Simulation summary

- GaHf$_6$P$_2$ (P$\bar{6}$2m, No. 189), (10$\bar{1}$0)-oriented surface, 18.5 Å film: hybrid DFT (HSE06) electronic density of states near the Fermi level (within about 0.2 eV) 0.433 states/eV per atom
- Ca$_2$Zn$_3$ (Immm, No. 71): BEEF-vdW electronic density of states near the Fermi level (within about 0.2 eV) 0.598 states/eV per atom
- Co$_4$Ni (C2/m, No. 12): DFT-PBEsol electronic density of states near the Fermi level (within about 0.2 eV) 1.116 states/eV per atom, near-E$_F$ spin polarization -73.01 %, highest spin moment of any atom 1.608 Bohr magnetons
- Co$_2$LaPSi (I4mm, No. 107): DFT-PBEsol electronic density of states near the Fermi level (within about 0.2 eV) 0.684 states/eV per atom, near-E$_F$ spin polarization 28.15 %, arithmetic mean of the Voigt and Reuss shear moduli 76.90 GPa, isotropic Young's modulus in the Voigt–Reuss–Hill (VRH) scheme 192.3 GPa, stiffness matrix element C11 250.7 GPa, stiffness matrix element C12 64.52 GPa
- LaRuGe (P4/nmm): DFT (LDA) electronic density of states near the Fermi level (within about 0.2 eV) 0.783 states/eV per atom
- Ba$_2$CaSr (P4mm, No. 99), (110)-oriented surface, 10.1 Å film: hybrid DFT (HSE06) electronic density of states near the Fermi level (within about 0.2 eV) 1.137 states/eV per atom
- GePtSi$_2$Zr$_2$ (Pmn2$_1$, No. 31), (100)-oriented surface, 6.0 Å film: r2SCAN+SOC electronic density of states near the Fermi level (within about 0.2 eV) 0.526 states/eV per atom
- DyCuOSe (P4/nmm): OFR2 (remark: not the ground state) electronic density of states near the Fermi level (within about 0.2 eV) 0.984 states/eV per atom, near-E$_F$ spin polarization -89.99 %, highest spin moment of any atom 4.711 Bohr magnetons
- As$_2$Ni$_7$Te (I4/mmm, No. 139), (100)-oriented surface, 7.6 Å film: hybrid DFT (HSE06) electronic density of states near the Fermi level (within about 0.2 eV) 0.389 states/eV per atom
- GaInLaY (F$\bar{4}$3m, No. 216), (110)-oriented surface, 10.5 Å film: DFT-PBEsol electronic density of states near the Fermi level (within about 0.2 eV) 0.733 states/eV per atom
- Rh$_2$Sn$_2$Sr (P4/nmm, No. 129), (100)-oriented surface, 4.5 Å film: optB88-vdW electronic density of states near the Fermi level (within about 0.2 eV) 0.556 states/eV per atom
- FeMn$_4$Ni$_4$Pt, film, in (110) orientation,, about 9 Å thick (on the ordered crystal's own axes), with Cr for the outermost Mn: DFT-PBEsol electronic density of states near the Fermi level (within about 0.2 eV) 0.780 states/eV per atom, near-E$_F$ spin polarization -0.86 %, highest spin moment of any atom 3.718 Bohr magnetons